Simulation summary

According to HSE06-D3(BJ)//r²SCAN+rVV10, the reaction GeH3* → GeH2* + H* (decomposition of an adsorbed fragment; the group's H moves to a surface Ge atom that is two bonds from its site, and its Ge atom bonds to a surface Ge atom that is two bonds from its site) at the two atoms of one dimer (Ge-GeH3 and Ge-H) on otherwise clean Ge(001)-2×1 at ε∥ = −3.0% (2.41 nm² simulation cell) (remark: not checked against measurements; a state with two lone dangling bonds may have a lower, spin-polarized form) has a reaction energy of 0.01 eV.
According to r²SCAN ΔSCF, the C<sub>B</sub>–O<sub>N</sub> pair in hexagonal boron nitride (at the measured lattice, charge 0, atom: C with 2 N at 1.40 Å, part of the defect) (remark: such values missed their lab check) has a C 1s BE shift referenced to the carbon-on-nitrogen defect with charge -1 of 5.90 eV, an initial-state contribution to the C 1s core-level shift relative to substitutional C on the N site in charge state -1 of 5.93 eV and a C 1s XPS shift due to final-state effects (referenced to carbon substituting for nitrogen in the -1 charge state) of -0.03 eV.
At the harmonic transition-state theory on optB88-vdW//rev-vdW-DF2 level, the loss of one H atom from adsorbed C<sub>2</sub>H<sub>4</sub> to the Si/Ti-terminated Ti<sub>5</sub>Si<sub>3</sub>(0001) surface, leaving CH<sub>2</sub>CH* and H* (remark: the same calculation in rev-vdW-DF2 missed its lab check on barriers; the program warned about an electronic state) shows a log10(k<sub>f</sub>/s⁻¹) at 200 °C of 5.5, a log10(k<sub>f</sub>/s⁻¹) at 300 °C of 6.8, a log10(k<sub>f</sub>/s⁻¹) at 400 °C of 7.7, a log10 of the site-normalized backward rate constant in s⁻¹ at unit coverages, 300 °C of -2.9 and a log10 of the reactive sticking coefficient at 300 °C of 0.0.
At the r²SCAN+rVV10 on rescaled rev-vdW-DF2 geometries level, substitutional Ir at a site 1.2 Å below the Cu(110) surface (remark: the same calculation in rev-vdW-DF2 missed its lab check on pure metals) shows a formation energy of substitutional Ir on the Cu site (referenced to the elemental solids) of 0.24 eV and a segregation energy E<sub>seg</sub> with respect to the same type of site at a depth of 3.7 Å (negative if this site is favoured) of 0.06 eV.
According to r²SCAN+rVV10//rev-vdW-DF2, the reaction HCOOH* → HCOO* + H* on Ir(211) precovered with 1.6 acac per nm² (1.82 nm² cell, acac: acetylacetonate) (remark: not checked against measurements; the layer rearranges into a lower form than its reference; the layer has a lower arrangement that the search missed; the search may have missed a lower arrangement of the layer) has a ΔE<sub>rxn</sub> (species adsorbed separately) of -1.42 eV.
At the r²SCAN+rVV10 level, WF<sub>6</sub> on GaN(0001) with H bonded to the outermost Ga layer, one free Ga site per four (adsorbed as the whole molecule, 0.95 per square nanometre) (remark: not checked against measurements; the slab has an unscreened polarization field; a bond of the surface opens) shows an adsorption energy, negative when adsorption is favourable of -0.96 eV.
At the LAK on r²SCAN geometries level, an O atom (bonded to 4 In; 3.35 Å from the defect) (the higher in coupling of 2 such) at an O vacancy with one H 3.7 Å away (charge -1; as H on metal; the missing O was bonded to 3 In; the metals nearest to the vacant site are In at 1.9 Å, In at 2.0 Å, In at 2.4 Å, In at 2.7 Å and Zn at 4.0 Å) in a-InZnO (In:Zn = 5:1) (remark: such values missed their lab check; a learned potential made the glass; the structure isn't a minimum in HSE06; it may ionize in a larger cell; metals trap two of the electrons, and in HSE06 such forms are almost never as stable as charge +1) shows an electric quadrupole coupling constant C_Q of the O-17 nucleus of 2.69 MHz.
According to HSE06 on r²SCAN geometries, an O atom (bonded to 4 Zn at 1.88 to 1.99 Å) (the higher in coupling of 2 such) in amorphous In-Zn oxide (In:Zn = 1:3) (defect-free, quenched sample 6) (remark: such values missed their lab check; a learned potential made the glass; the sign means little, as η is near 1) has an electric quadrupole coupling constant C_Q of the O-17 nucleus of 2.00 MHz.
At the PBEsol ΔSCF on r²SCAN+rVV10 geometries level, an F atom (bonded to Ta; F-Ta 1.86 Å; one of 2 alike) of intact adsorbed TaF5 on pristine (010) facet of Pnma NiSi (smallest lattice constant b) (at a coverage of 0.89/nm²) (remark: its lab check passed, but had no case like this; the thin slab distorts; the surface is metastable, as it has a lower form; partly dissociated, with a bond stretched by over 18%; at best metastable, as a reacted form is lower) shows a F 1s binding energy (referenced to the Fermi level, calibrated to one measured line) of 684.95 eV.
According to LAK on r²SCAN geometries, an O atom (bonded to 4 In; 3.99 Å from the defect) (the lower in coupling of 2 such) at interstitial H (charge -1; as a hydroxyl; nearest metals In at 2.4 Å, In at 2.5 Å, In at 2.7 Å, In at 2.9 Å and In at 2.9 Å) in amorphous In2O3 (remark: such values missed their lab check; a learned potential made the glass; it may ionize in a larger cell; metals trap two of the electrons, and in HSE06 such forms are almost never as stable as charge +1; includes a lasting rearrangement of the glass) has an electric quadrupole coupling constant C_Q of the O-17 nucleus of 2.13 MHz.
According to r2SCAN, an O atom (bonded to 3 In; 3.80 Å from the defect) at an O vacancy with one H 2.2 Å away (charge -1; as H on metal; the missing O was bonded to 2 In and 1 Zn; the metals nearest to the vacant site are In at 1.6 Å, In at 1.8 Å, Zn at 2.3 Å, In at 3.2 Å and In at 3.3 Å) in a-InZnO (In:Zn = 1:1) (remark: such values missed their lab check; a learned potential made the glass; the structure isn't a minimum in HSE06; it may ionize in a larger cell; metals trap two of the electrons, and in HSE06 such forms are almost never as stable as charge +1) has an electric quadrupole coupling constant C_Q of the O-17 nucleus of 5.47 MHz and an EFG asymmetry parameter η of 0.51.
According to DLPNO-CCSD(T)/CBS//B3LYP-D4 plus ωB97M-V/SMD solvation, the aqueous reaction NH2OH + GeH2(OH)(GeH3) → GeH2(OH)(ONH2) + GeH4 (undissociated molecules at 1 mol/L in pure water, no explicit solvent) (remark: checked against only a few measurements) has a free-energy change ΔG from reactants to products at 25 °C of -7.2 kJ mol⁻¹.